Within r²SCAN, Be$_{2}$AgRbF$_{6}$ (space group C2/c) is found to have a calculated E$_{gap}$ of 3.71 eV. InCa$_{3}$N$_{3}$ (space group Cmcm) was studied in r2SCAN + SOC, where its valence-band spin splitting Δ$_{v}$ equals 0.00 meV, its valence-band spin-splitting strength α$_{v}$ equals 0.00 eV Å, its spin-splitting energy ΔE (CB) equals 0.00 meV and its spin-splitting coefficient α for conduction electrons equals 0.00 eV Å. TlPuS2 (space group P63/mmc) was studied in r2SCAN+rVV10 shifted to the HSE06 gap, where its index of refraction at 589 nm for light polarized perpendicular to the c-axis equals 2.79 and its n$_{c}$(589 nm) equals 2.54. Within r2SCAN + SOC, InGeTe$_{3}$ (space group R-3) is found to have a valence-band spin splitting Δ$_{v}$ of 0.00 meV, a valence-band spin-splitting strength α$_{v}$ of 0.00 eV Å, a spin-splitting energy ΔE (CB) of 0.00 meV and a spin-splitting coefficient α for conduction electrons of 0.00 eV Å. GaInS$_{3}$ (space group P1) was studied in r2SCAN+rVV10 shifted to the HSE06 gap, where its calculated E$_{onset}$ − E$_{g}$ equals 0.23 eV, its photon energy at which the direct absorption coefficient reaches 10 μm⁻¹ equals 3.47 eV, its coefficient of direct absorption for 589 nm light equals 1.5 per μm and its ideal solar cell efficiency for a 0.5 μm thick absorber with direct absorption only equals 21.1 %. BeTlF$_{3}$ (space group Pnma) was studied in r²SCAN, where its energy spacing of the two uppermost valence bands equals 0.00 eV. CoTiZr (space group P2$_{1}$/m) was studied in r²SCAN, where its plasma frequency ω$_{p}$ equals 2.29 eV, its Fermi-surface rms average of v$_{F}$ equals 2.03 ×10⁵ m/s, its interconnect figure of merit ρλ equals 20.7 ×10⁻¹⁶ Ω m², its minimum plasma frequency equals 1.74 eV, its maximum plasma frequency equals 2.71 eV and its resistivity–mean free path product along the best axis equals 15.6 ×10⁻¹⁶ Ω m². Within r²SCAN, Ru$_{2}$CaSiAs (space group I4mm) is found to have an electronic density of states at the Fermi level N(E$_{F}$) of 0.55 per eV per atom.